At the r2SCAN + T-matrix and Boltzmann transport level, a Na-for-Zn substitution (NaZn) in ZnO (zinc(II) oxide) (-1 charge state, excluding phonon scattering by free carriers, isotropic average) (remark: this method missed its lab check on dopants that give free carriers; the defect's scattering is probably a little low) shows a defect concentration for a 10% reduction in lattice thermal conductivity at room temperature of 5e+19 cm^-3 and a defect concentration for a 50% reduction in lattice thermal conductivity at room temperature of 6.1e+20 cm^-3. According to r2SCAN + Landauer transport, the P-decorated Σ9 (221)[1$\bar{1}$0] symmetric tilt grain boundary in bcc Mo (solute in place of Mo, solute density per area 1.12 nm⁻²) (remark: this method missed its lab check on pure metals' clean boundaries; may not be converged) has a segregation-induced change in GB specific resistance of -0.043 fΩ m², a specific resistance of 0.851 fΩ m², a mean electron reflection probability of 50.4 % and a conductance per area from the Landauer formula of 0.5929 ×10¹⁵ S/m². At the rev-vdW-DF2 level, Al(CH$_3$O)Cl_ads → Al(CH$_3$O)_ads + Cl_ads on aluminum-terminated Al$_3$Ta(110) (remark: this method missed its lab check; the top lies below the separated reactants or products) shows a reaction barrier measured from the adsorbed reactant of 0.73 eV. At the r2SCAN ΔSCF on r2SCAN+rVV10 geometries level, a surface Co atom (bonded to 7 Si, and to Co of the adsorbate; 0.7 Å below the adsorbate-free surface's top heavy atom) beside reacted Co(CO)3(NO) (split into C2CoNO3 (on Co and Si) and CO (on Co)) on bare CoSi2(111), ending in a Si-Co-Si trilayer (coverage 0.91 per nm²) (remark: its lab check passed, but had no case like this; its calibration, in a metal, may not carry over; other products may be lower) shows an E$_B$(Co 2p3/2) (E$_F$ = 0, calibrated to one experimental line) of 778.32 eV. At the optB88-vdW//rev-vdW-DF2 level, the reaction Mo(NH2)I4* → Mo(NH2)I3* + I* on Mo/N-terminated β-Mo2N(001) (remark: this method puts whole depositions too far uphill; the program warned about an electronic state; close to its periodic image, so may depend on the cell's size) shows a surface reaction energy ΔE, each adsorbate in its own cell of -1.32 eV. According to r2SCAN+rVV10//rev-vdW-DF2, SiFCH$_3$ adsorbed on the (010) surface of NiSi with mixed Ni/Si termination (lattice parameters b < a < c) (remark: the same calculation in rev-vdW-DF2 missed its lab check) has a formation energy w.r.t. CH$_4$(g) + SiH$_4$(g) + HF(g) + H$_2$(g) of -2.16 eV. At the PBEsol on rescaled r2SCAN geometries level, a free-standing 0.8 nm thick (0001) film of MoP [P-6m2] (5 atomic layers, both faces Mo-terminated, with 5.5 N atoms/nm² adsorbed in an ordered layer on the top face) shows a DOS(E$_F$) normalised by the number of atoms in the conductor of 0.760 states/(eV atom). According to optB88-vdW//rev-vdW-DF2, the reaction (MeCp)* → cyclo[C(CH2)CHCHCHCH]* + H* on Ir(111) (remark: not checked against measurements) has a surface reaction energy ΔE, each adsorbate in its own cell of -0.43 eV. According to DFT-r2SCAN, a Sb-for-La substitution (SbLa) in A-lanthana (charge state +2, at the O site coordinated by 4 La at 2.37–2.45 Å) (remark: such values missed their lab check, which had only other elements) has an average change in lanthanum 3d binding energy from its perfect-crystal value for 3 atoms 2.6 Å from the defect center (initial-state approximation) of 0.21 eV, an initial-state La 3d core-level binding energy shift relative to the pristine crystal for an atom 4.2 Å from the defect center of 0.10 eV, an average change in lanthanum 3d binding energy from its perfect-crystal value for 2 atoms 4.3 Å from the defect center (initial-state approximation) of 0.44 eV and an initial-state La 3d core-level binding energy shift relative to the pristine crystal for an atom 5.4 Å from the defect center of -0.02 eV. According to CCSD(T)//ωB97X-D3(BJ), the gas-phase formation of In(CH$_3$O)F$_2$ and HF from InF$_3$ and CH$_3$OH by protonolysis has an enthalpy change of the reaction at 298 K of 16.6 kJ/mol. According to transition-state theory on optB88-vdW//r2SCAN+rVV10, the reaction [C5H7O2]* + Hf(NEtMe)4 → NEtMe* + [C5H7O2]Hf(NEtMe)3* (Hf(NEtMe)4 = tetrakis(ethylmethylamido)hafnium) at a full inhibitor layer of acetylacetone (enol) (bound by Hacac + OH* → C5H7O2* + H2O; 3.3 per nm²), less one molecule per cell, on amorphous HfO$_2$ with 6.7 OH/nm² (A = 1.19 nm², P = 10 Pa) (remark: not checked against measurements; crowded by its periodic images; from a constrained structure, not a true saddle; one patch of a glass that a learned potential made; with estimated vibrations) has a log10 of the first-order rate constant for reaction of the adsorbed species, in s⁻¹, at 250 °C of -15.2. According to optB86b-vdW, a bilayer of α-In2Se3 (fourfold side down) on α-In2Se3 (fourfold side up) in AcBbA AbBcA stacking (under a vertical pressure of 1 GPa, sites lettered from the bottom, anions in capitals) (remark: not checked against measurements; a layer's own planes slip at some shifts, so it may keep its form only by symmetry; sensitive to the choice of valence shells) has an energy (enthalpy) relative to AcBbA BcCaB stacking of 165.07 meV per unit cell and a van der Waals gap (distance between facing atomic planes) of 3.609 angstrom. According to r2SCAN + Boltzmann transport with a constant mean free path, CsCl-type LiHg [Pm-3m] (r2SCAN structure) (remark: not checked against measurements) has a relative resistivity change in a transverse magnetic field (orbital effect, averaged over three axes, B times mean free path of 100 T nm) of 0.39 %, a relative resistivity change in a transverse magnetic field (orbital effect, averaged over three axes, B times mean free path of 1000 T nm) of 17 %, a three-axis-averaged longitudinal orbital magnetoresistance at Bλ = 100 T·nm of 0.15 % and a three-axis-averaged longitudinal orbital magnetoresistance at Bλ = 1000 T·nm of 5.8 %. According to PBEsol on rescaled r2SCAN geometries, N bound to the Rh vacancy in RhAl (rhodium aluminide) [Pm$\bar{3}$m] (N adjacent to 4 Al and 1 Rh, including the cost of creating the vacancy, NH$_3$ as N source with H$_2$ as by-product, elemental reservoir for the removed Rh) (remark: not checked against measurements) has a solution energy without ZPE correction of 3.52 eV and a solution energy including r2SCAN zero-point energy of 3.11 eV. At the DFT-r2SCAN level, a Si dangling bond (backed by two N and one O) with Sb in place of the Si near the interface of SiO2 on Si3N4 (0.7 Å into the amorphous Si3N4 from interface 2) (remark: one site in one model; the same calculation in HSE06 missed its lab check) shows a (0/-1) charge transition level above the a-Si$_3$N$_4$ VBM of 2.33 eV. According to ωB97X-D3(BJ), GaF$_3$ + Si$_2$H$_6$ → GaHF$_2$ + SiH$_3$SiH$_2$F (gas-phase ligand exchange) has a new Ga–H bond length in the first product of 1.54 angstrom, a MBO of the newly formed Ga–H bond in product 1 of 0.97, a q_Ga (Hirshfeld, product 1) of 0.68 e, a newly formed Si–F bond distance in product 2 of 1.61 angstrom, a Mayer bond order of the new Si-F bond in the second product of 1.06 and a Si Hirshfeld charge (reaction site, product 2) of 0.33 e. According to PBEsol on HSE06 geometries, an As-for-O substitution (AsO) in m-zirconium dioxide (charge +2, spin 1/2, on the O site with 3 Zr at a mean 2.09 Å, about C1 symmetry, nucleus: O with 1 As at 1.90 Å and 3 Zr at 2.21 to 2.24 Å, 1.9 Å from the atom with the most spin) (remark: this charge is never the stable one) has a ¹⁷O A$_{iso}$ of -16.0 MHz, an A$_{dip}$(¹⁷O) (A∥ = A$_{iso}$ + 2A_dip) of -9.13 MHz, a ¹⁷O quadrupole coupling constant of -4.31 MHz and a net spin within the atom's Voronoi cell of 0.059 electrons. At the HSE06 on r2SCAN+rVV10 geometries level, substitutional La_Hf defect at the (010) 180° domain wall of Pca2_1 Hf$_{0.5}$Zr$_{0.5}$O$_2$ (with the tetragonal pattern kept and the polar layers in register, cations ordered in planes that alternate along c, at -2% biaxial strain across the polar axis, charge -1, defect at (0, 0, 0) of the non-polar parent's cell, one defect per 53 Å² of wall, wall moving with oxygen staying in its cation tetrahedron) (remark: not checked against measurements; the periodic cell distorts the wall's potential step; a lower state, in which the wall leaves or distant rows reverse, isn't counted; corrected for a drift in the clean cell's energy; uncorrected for its images' field, which can attract the wall) shows an energy barrier for the domain wall to step through the defect in the easier direction of 0.164 eV and an activation energy of the single wall step that crosses the defect, taken in the harder direction of 0.206 eV. According to RPBE//rev-vdW-DF2, *NH$_2$NH → *NHNH + *H on Rh(111) predosed with fluorine to 11.9 atoms nm⁻² (1.01 nm² surface supercell) (remark: the barrier may be too high, as the path starts above the reactants' lowest state) has a reaction barrier measured from the adsorbed reactant of 3.26 eV, an activation barrier for the back reaction starting from separately adsorbed products of 1.86 eV and a change in apparent activation energy relative to the clean surface, both measured from the gas phase of 1.42 eV. According to DFT-r2SCAN, a random fcc Cu$_{0.833}$Ga$_{0.167}$ solid solution has an average Bader charge on Cu of -0.04 e and an average Bader charge on Ga of 0.20 e. According to rev-vdW-DF2, InSe (monolayer, freestanding) with OH in place of one selenium atom (remark: a lower bound, as the guest's own compounds aren't counted; not checked against measurements) has a neutral-defect formation energy (indium-rich, O from gaseous O$_2$, H from gaseous H$_2$) of -1.90 eV and a neutral-defect formation energy (selenium-rich, O from gaseous O$_2$, H from gaseous H$_2$) of -1.01 eV. At the PBE0-D3(BJ) on r2SCAN+rVV10 geometries level, the reaction P-O + HF → P-F + H-O of one molecule with one P-O bond in phosphosilicate glass with one P to eight Si (modelled as Si32P4O74) (at one 1.55 Å bond picked as typical, with the attacked P bonded to 4 O, and the leaving O to 1 P and 1 Si at an angle of 147° to the bond) (remark: the same calculation in r2SCAN+rVV10 missed its lab check on reaction energies; the glass is a bond-switching model) shows a Δ$_r$E relative to the infinitely separated molecule and glass, negative if exoergic of 0.02 eV. According to ωB97M-V/C-PCM//B3LYP-D4, the aqueous reaction between the F⁻ anion and Si(CH$_2$SiH$_3$)F$_2$-CH$_2$SiH$_3$ (a cluster analogue of SiC or SiCO) that breaks the Si–C linkage (3 extra explicit H2O, [etchant] = 1 M, associative pathway) (remark: this method missed its lab check; B3LYP-D4 and ωB97M-V disagree, so the saddle may be misplaced) has an effective activation Gibbs energy at 25 °C (maximum rise above the lowest preceding minimum, reactants included) of 151.0 kJ/mol and a common logarithm of the transition-state theory (TST) rate per bond per second in 1 molar etchant at 25 °C of -13.7. According to RPBE, a-Al$_2$O$_3$/a-InGaZnO$_4$ interface with a nearby oxygen vacancy (1.4 Å into the amorphous Al2O3 from interface 2, total charge 0, reaction: the O vacancy + H2 → 2 H on its cations) (remark: one path at one site in one model; not checked against measurements) has an E$_{TS}$ − E$_{IS}$ of 1.40 eV, an E$_a$,rev of 1.73 eV and a ΔE = E$_{final}$ − E$_{initial}$ of -0.33 eV. At the HSE06 on r2SCAN geometries level, an O atom (bonded to 2 In and 1 Ga at 1.84 to 2.18 Å) in amorphous InGaZnO4 of low density (5.24 g/cm³) (defect-free, quenched sample 6) (remark: such values missed their lab check; a learned potential made the glass) shows a C_Q(¹⁷O) of 3.42 MHz. According to RPBE on rescaled PBEsol geometries, a freestanding 0.64 nm (10$\bar{1}$0) film of Co (cobalt) [P6$_3$/mmc] (6 atomic layers, both surfaces Co-terminated and cleaved 0.71 Å above the next layer, T = 300 K, transport along [0001]) (remark: not checked against measurements) has a width-normalized ballistic conductance of 7.59 G₀/nm, a ballistic Landauer conductance per cross-sectional area G/A of 0.900 ×10¹⁵ S/m², a bulk-normalized ballistic conductance per area of 0.674, a conductivity relative to bulk at the same constant relaxation time of 0.666 and a ratio of majority-spin to total ballistic conductance of 47 %. At the DFT-r2SCAN level, an O atom (neighbours In at 2.15 Å (which has 5 O), In at 2.16 Å (5 O), In at 2.30 Å (6 O), In at 2.33 Å (6 O); 1.95 Å from the defect) at an O vacancy (charge +2; the missing O was bonded to 4 In; nearest metals In at 2.0 Å, In at 2.2 Å, In at 2.3 Å, In at 3.0 Å and Ga at 3.2 Å) in amorphous In-Ga oxide (In:Ga = 3:1) (remark: not checked against measurements; a learned potential made the glass; without the cell's charged background, about 0.2 eV higher per unit of positive charge; with the core hole its sign may differ) shows a ΔE$_B$(O 1s, initial state) with respect to the pristine-film O average of 0.60 eV and a ΔE$_B$(O 1s, initial state) with respect to the same site in the defect-free cell of 1.09 eV. At the rev-vdW-DF2 level, an ordered monolayer of the carboxylic acid C11H5F17O2 (R-COOH → RCOO* + H*, R = 1H,1H,2H,2H-perfluorodecyl, H* on a surface anion) on bare (001)-oriented monoclinic WO$_3$ surface (molecular coverage 1.84 nm⁻², 1 per periodic cell) (remark: this kind of calculation missed its lab check; such changes were mostly too negative; protons moved, so the layer isn't quite the equation's product) shows a work function shift ΔΦ on coating (vacuum-level step, excluding band bending) of -1.02 eV. According to r2SCAN with HSE06 band edges, Cr on Ge's site in diamond-cubic Ge [Fd-3m] (in the growth that favours it most, with chemical potentials relative to the elements of -0.02 eV for Cr and 0 eV for Ge) (remark: an unsure finite-size correction; a lower state may be missing; the defect may not keep this charge in a larger cell; not checked against measurements) has a formation energy at the VBM for charge state +1 of 2.78 eV. According to RPBE//rev-vdW-DF2, the reaction N2* → 2 N* on Co/Si-terminated CoSi(100) precovered with 9.4 SiCl per nm² (1.17 nm² surface supercell) (remark: not checked against measurements) has a surface reaction energy ΔE, each adsorbate in its own cell of 2.69 eV. According to r2SCAN+rVV10//rev-vdW-DF2, the reaction Ta(HCl)(NH)Cl2* → Ta(NH)Cl2* + HCl* on N-terminated ε-TaN(10-11) (remark: the same calculation in rev-vdW-DF2 missed its lab check; a reactant or product has no intact minimum) has a reaction barrier measured from the adsorbed reactant of 0.70 eV. According to DFT-PBEsol, Sn at the coincidence-site interface joining Mo(001) to TiN(001) (areal solute density 1/0.79 nm⁻², commensurate 8:9 surface cells, θ = 45°, ε(TiN) = -0.7%, -0.7%) (remark: the same calculation in r2SCAN missed its lab check; an idealized interface, with no sites tried inside the TiN) has a Rice-Wang change in work of separation per solute atom, solute on the Mo fracture surface (negative if embrittling) of -1.62 eV.